Simulation summary

Q: What does ωB97M-V//ωB97X-D3(BJ) give for the gas-phase dissociative ionization e⁻ + CoCp(CNMe) → CoCp⁺ + CNMe + 2 e⁻ (CNMe: methyl isocyanide) (remark: not checked against measurements)?
A: The thermochemical onset at 0 K is 8.57 eV.

Q: What does B2GP-PLYP-D3(BJ)//ωB97X-D3(BJ) give for the BH(NCO)⁻ + H dissociation channel of electron attachment to an isolated BH2(NCO) molecule (remark: not checked against measurements; a ground state's spin is unsure)?
A: The thermochemical onset at 0 K is 3.77 eV.

Q: What does r²SCAN-D4//ωB97X-D3(BJ) give for dissociative ionization of gaseous MgF2 into MgF + F⁺ + 2 e⁻ by electron impact (remark: not checked against measurements)?
A: The thermochemical onset at 0 K is 23.38 eV.

Task: estimate the ωB97M-V//ωB97X-D3(BJ) result for ion-pair production in the gas phase (e + MoO2Cl → MoO2⁺ + Cl⁻ + e) (remark: not checked against measurements).
Answer: thermochemical onset at 0 K 9.58 eV

Q: What does PBE0-D3(BJ)//ωB97X-D3(BJ) give for the gas-phase ion-pair formation e⁻ + TaF5(CO) → TaF5⁻ + CO⁺ + e⁻ (remark: not checked against measurements)?
A: The thermochemical onset at 0 K is 13.26 eV.

Q: What does r²SCAN-D4//ωB97X-D3(BJ) give for the gas-phase dissociative ionization e⁻ + GeH2(OMe) → GeH(OMe)⁺ + H + 2 e⁻ (remark: not checked against measurements)?
A: The thermochemical onset at 0 K is 10.49 eV.

Q: What does r²SCAN-D4//ωB97X-D3(BJ) give for ion-pair production in the gas phase (e + GaH(NH2)2 → Ga(NH2)2⁺ + H⁻ + e) (remark: not checked against measurements)?
A: The thermochemical onset at 0 K is 9.49 eV.

Q: What does r²SCAN-D4//ωB97X-D3(BJ) give for the gas-phase dissociative ionization e⁻ + BCpCl2 → BCpCl + Cl⁺ + 2 e⁻ (remark: not checked against measurements)?
A: The thermochemical onset at 0 K is 17.83 eV.

Task: estimate the B2GP-PLYP-D3(BJ)//ωB97X-D3(BJ) result for the gas-phase ion-pair formation e⁻ + Rh(EtCp)(CO) → Rh(CO)⁺ + EtCp⁻ + e⁻ (remark: not checked against measurements; a ground state's spin is unsure).
Answer: thermochemical onset at 0 K 9.51 eV

Task: estimate the B2GP-PLYP-D3(BJ)//ωB97X-D3(BJ) result for the gas-phase dissociative electron attachment e⁻ + CH2=CMeCOOMe → CH3C(CH2)CO2⁻ + CH3 (parent molecule: methyl methacrylate) (remark: not checked against measurements).
Answer: thermochemical onset at 0 K 0.27 eV

Task: estimate the CCSD(T)//ωB97X-D3(BJ) result for the gas-phase ion-pair formation e⁻ + BMe(PH3) → B(PH3)⁺ + CH3⁻ + e⁻ (remark: not checked against measurements; a ground state's spin is unsure).
Answer: thermochemical onset at 0 K 10.17 eV

Q: What does r²SCAN-D4//ωB97X-D3(BJ) give for the gas-phase ion-pair formation e⁻ + ZnHPh → ZnPh⁺ + H⁻ + e⁻ (remark: not checked against measurements)?
A: The thermochemical onset at 0 K is 9.78 eV.

Q: What does ωB97M-V//ωB97X-D3(BJ) give for the gas-phase dissociative electron attachment e⁻ + GeF2Cl2 → GeFCl2⁻ + F (remark: not checked against measurements)?
A: The thermochemical onset at 0 K is 1.26 eV.

Task: estimate the ωB97M-V//ωB97X-D3(BJ) result for the gas-phase dissociative electron attachment e⁻ + FeCp(SiH3)(CO) → FeCp(SiH3)⁻ + CO (remark: not checked against measurements; far from the other functionals).
Answer: thermochemical onset at 0 K -0.53 eV

Q: What does PBE0-D3(BJ)//ωB97X-D3(BJ) give for the gas-phase dissociative electron attachment e⁻ + BCl(OtBu) → BCl⁻ + OtBu (remark: not checked against measurements)?
A: The thermochemical onset at 0 K is 4.27 eV.

Q: What does r²SCAN-D4//ωB97X-D3(BJ) give for the gas-phase dissociative electron attachment e⁻ + Cu(acac)(PF3) → Cu(PF3)⁻ + acac (acac: acetylacetonato) (remark: not checked against measurements)?
A: The thermochemical onset at 0 K is 3.22 eV.

Task: estimate the r²SCAN-D4//ωB97X-D3(BJ) result for the Ge(OH)⁻ + O dissociation channel of electron attachment to an isolated GeO(OH) molecule (remark: not checked against measurements).
Answer: thermochemical onset at 0 K 3.60 eV

Q: What does ωB97M-V//ωB97X-D3(BJ) give for the gas-phase dissociative electron attachment e⁻ + HNC → CN + H⁻ (parent molecule: hydrogen isocyanide) (remark: not checked against measurements)?
A: The thermochemical onset at 0 K is 4.36 eV.

Task: estimate the r²SCAN-D4//ωB97X-D3(BJ) result for the gas-phase ion-pair formation e⁻ + Ir(thd)(CO) → Ir(CO)⁻ + thd⁺ (rearranged) + e⁻ (thd: 2,2,6,6-tetramethyl-3,5-heptanedionato) (remark: not checked against measurements).
Answer: thermochemical onset at 0 K 8.63 eV

Task: estimate the PBE0-D3(BJ)//ωB97X-D3(BJ) result for the gas-phase dissociative electron attachment e⁻ + Co(EtCp)H → CoH + EtCp⁻ (remark: not checked against measurements).
Answer: thermochemical onset at 0 K 1.58 eV

Task: estimate the r²SCAN-D4//ωB97X-D3(BJ) result for the gas-phase dissociative electron attachment e⁻ + CH3CF=CH2 → CH3CFCH⁻ (as loosely held pieces) + H (parent molecule: 2-fluoropropene) (remark: not checked against measurements).
Answer: thermochemical onset at 0 K 2.94 eV

Task: estimate the PBE0-D3(BJ)//ωB97X-D3(BJ) result for ion-pair production in the gas phase (e + MoO2ClI → MoO2I⁺ + Cl⁻ + e) (remark: not checked against measurements).
Answer: thermochemical onset at 0 K 9.68 eV

Q: What does ωB97M-V//ωB97X-D3(BJ) give for the gas-phase ion-pair formation e⁻ + RuH2(CO) → RuH(CO)⁺ + H⁻ + e⁻ (remark: not checked against measurements)?
A: The thermochemical onset at 0 K is 9.97 eV.

Task: estimate the r²SCAN-D4//ωB97X-D3(BJ) result for the gas-phase dissociative electron attachment e⁻ + MoO2Cl(NMe2) → MoOCl(NMe2) + O⁻ (remark: not checked against measurements; a ground state's spin is unsure).
Answer: thermochemical onset at 0 K 5.35 eV